Simulation summary

We ran r2SCAN meta-GGA on Al2CuAg2(0001) (space group R-3m) (10.7 Å thin film) and found that its E_surf is 1.0 J/m2. We ran HSE06 hybrid DFT on Cu2AgCo3(11-20) (space group P3m1) (3.8 Å thin film) (remark: doubtful: it includes the strain energy of another functional's geometry) and found that its E_surf is 1.3 J/m2.